First-principles data

Task: estimate the r2SCAN with HSE06 band edges result for the HfRh3/gallium phosphide (001) interface (remark: this method failed its lab check).
Answer: n-type SBH 1.18 eV and p-type SBH 1.05 eV

Task: estimate the r2SCAN+rVV10 with HSE06 band edges result for a P63/mmc chromium aluminum carbide (0001)/P63mc cadmium sulfide (0001)A Schottky contact (remark: this method failed a lab check: a barrier's change between two metals on one substrate).
Answer: n-type SBH 0.43 eV and p-type SBH 1.76 eV

Task: estimate the r2SCAN+rVV10 with HSE06 band edges result for the yttrium(0001)–ML MoSi2N4 interface (remark: this method failed a lab check: a barrier's change between two contacts, against spectra).
Answer: n-type SBH -0.13 eV and p-type SBH 2.507 eV

Q: What does r2SCAN+rVV10 with HSE06 band edges give for P63/mmc Hf(0001) on C2/c SrGa4O7(100) (remark: this method failed a lab check: a barrier's change between two metals on one substrate)?
A: The n-type SBH is 0.51 eV and the p-type SBH is 3.87 eV.

Q: What does r2SCAN with HSE06 band edges give for the YRh5/diamond(001) interface (remark: this method failed its lab check)?
A: The n-type SBH is 4.18 eV and the p-type SBH is 1.11 eV.

Q: What does r2SCAN with HSE06 band edges give for VSi2 on Si(111), with segregated Pt (remark: this method failed its lab check)?
A: The n-type SBH is 0.61 eV and the p-type SBH is 0.51 eV.

Task: estimate the r2SCAN with HSE06 band edges result for the holmium/In2AsP(001) interface (remark: this method failed a lab check: a barrier's change between two contacts on one III–V crystal; this method failed a lab check: a barrier's change between two nitrides or other such compounds on Si or Ge; 4f levels left out).
Answer: n-type SBH -0.50 eV and p-type SBH 1.25 eV

Q: What does r2SCAN+rVV10 with HSE06 band edges give for barium(110)/potassium chloride (001)?
A: The n-type SBH is 0.63 eV.

Q: What does r2SCAN+rVV10 with HSE06 band edges give for a P42/mnm molybdenum dioxide (100)/I-42m NiSi3P4(102) Schottky contact (remark: this method failed a lab check: a barrier's change between two metals on one substrate)?
A: The n-type SBH is 0.55 eV and the p-type SBH is 0.37 eV.

Task: estimate the r2SCAN result for Al(001) contact on As-terminated GaAs(001) with As replaced by N at the interface (1.56·10¹⁴ at./cm²) (remark: an idealized interface; this method failed its lab check on Si and Ge).
Answer: n-type SBH 0.34 eV and SBH for holes 0.62 eV

Q: What does r2SCAN with hybrid band edges give for amorphous Lu0.8Al0.2O1.5 on GaN (remark: a learned potential made the glass; this method failed a lab check: barrier for electrons)?
A: The conduction band offset (Lu0.8Al0.2O1.5 relative to GaN) is 1.305 eV.

Q: What does r2SCAN+rVV10 with HSE06 band edges give for an I4/mcm titanium diantimonide (101)/I4/mcm silver tetrafluoroaurate (110) Schottky contact (remark: this method failed a lab check: a barrier's change between two metals on one substrate)?
A: The n-type SBH is 0.79 eV and the p-type SBH is 1.51 eV.